Compound	Symmetry	Case	Functional	Result
Sr₃InRhO₆	R3̄c	electrons in the conduction band	r²SCAN + spin-orbit coupling	thermopower at 300 K for a doping level of 1e+18 cm⁻³ -390 uV/K; thermopower at 300 K for a doping level of 1e+19 cm⁻³ -201 uV/K; thermopower at 300 K for a doping level of 1e+20 cm⁻³ -63 uV/K; thermopower at 300 K for a doping level of 1e+21 cm⁻³ 6 uV/K
La₃CuSnSe₇	P6₃	p-type carriers	HSE06 + spin-orbit coupling	thermopower at 300 K for a doping level of 1e+18 cm⁻³ 529 uV/K; thermopower at 300 K for a doping level of 1e+19 cm⁻³ 332 uV/K; thermopower at 300 K for a doping level of 1e+20 cm⁻³ 148 uV/K; thermopower at 300 K for a doping level of 1e+21 cm⁻³ 31 uV/K
K₂Ni₃S₄	Fddd	electrons in the conduction band	HSE06 + spin-orbit coupling	thermopower at 300 K for a doping level of 1e+18 cm⁻³ -658 uV/K; thermopower at 300 K for a doping level of 1e+19 cm⁻³ -460 uV/K; thermopower at 300 K for a doping level of 1e+20 cm⁻³ -267 uV/K; thermopower at 300 K for a doping level of 1e+21 cm⁻³ -96 uV/K
PrBi2O4Cl	P4/mmm	electrons	r²SCAN + spin-orbit coupling	thermopower at 300 K for a doping level of 1e+18 cm⁻³ -358 uV/K; thermopower at 300 K for a doping level of 1e+19 cm⁻³ -172 uV/K; thermopower at 300 K for a doping level of 1e+20 cm⁻³ -51 uV/K
C₁₄H₁₆N₁₄Zn	C2/m	electrons in the conduction band	HSE06 + spin-orbit coupling	thermopower at 300 K for a doping level of 1e+18 cm⁻³ -583 uV/K; thermopower at 300 K for a doping level of 1e+19 cm⁻³ -386 uV/K; thermopower at 300 K for a doping level of 1e+20 cm⁻³ -196 uV/K; thermopower at 300 K for a doping level of 1e+21 cm⁻³ -48 uV/K
LaAlH₆	R3̄m	p-type carriers	HSE06 + spin-orbit coupling	thermopower at 300 K for a doping level of 1e+18 cm⁻³ 596 uV/K; thermopower at 300 K for a doping level of 1e+19 cm⁻³ 398 uV/K; thermopower at 300 K for a doping level of 1e+20 cm⁻³ 208 uV/K; thermopower at 300 K for a doping level of 1e+21 cm⁻³ 63 uV/K
double perovskite Ba₂HoSbO₆	-	p-type carriers	r²SCAN + spin-orbit coupling	thermopower at 300 K for a doping level of 1e+18 cm⁻³ 749 uV/K; thermopower at 300 K for a doping level of 1e+19 cm⁻³ 551 uV/K; thermopower at 300 K for a doping level of 1e+20 cm⁻³ 354 uV/K; thermopower at 300 K for a doping level of 1e+21 cm⁻³ 166 uV/K
Tl₂SnF₆	P3̄m1	electrons in the conduction band	r²SCAN + spin-orbit coupling	thermopower at 300 K for a doping level of 1e+18 cm⁻³ -490 uV/K; thermopower at 300 K for a doping level of 1e+19 cm⁻³ -295 uV/K; thermopower at 300 K for a doping level of 1e+20 cm⁻³ -122 uV/K; thermopower at 300 K for a doping level of 1e+21 cm⁻³ -33 uV/K
Zn₃InAlO₆	R3m	electrons in the conduction band	HSE06 + spin-orbit coupling	thermopower at 300 K for a doping level of 1e+18 cm⁻³ -341 uV/K; thermopower at 300 K for a doping level of 1e+19 cm⁻³ -158 uV/K; thermopower at 300 K for a doping level of 1e+20 cm⁻³ -44 uV/K
Bi₃GaO₆	Cmc2₁	p-type carriers	HSE06 + spin-orbit coupling	thermopower at 300 K for a doping level of 1e+18 cm⁻³ 675 uV/K; thermopower at 300 K for a doping level of 1e+19 cm⁻³ 477 uV/K; thermopower at 300 K for a doping level of 1e+20 cm⁻³ 288 uV/K; thermopower at 300 K for a doping level of 1e+21 cm⁻³ 134 uV/K
Ba₂PtO₃	Immm	p-type carriers	HSE06 + spin-orbit coupling	thermopower at 300 K for a doping level of 1e+18 cm⁻³ 632 uV/K; thermopower at 300 K for a doping level of 1e+19 cm⁻³ 434 uV/K; thermopower at 300 K for a doping level of 1e+20 cm⁻³ 238 uV/K; thermopower at 300 K for a doping level of 1e+21 cm⁻³ 80 uV/K
PbS	Pm-3m	holes	HSE06 + spin-orbit coupling	thermopower at 300 K for a doping level of 1e+18 cm⁻³ 40 uV/K; thermopower at 300 K for a doping level of 1e+19 cm⁻³ 40 uV/K; thermopower at 300 K for a doping level of 1e+20 cm⁻³ 41 uV/K; thermopower at 300 K for a doping level of 1e+21 cm⁻³ 43 uV/K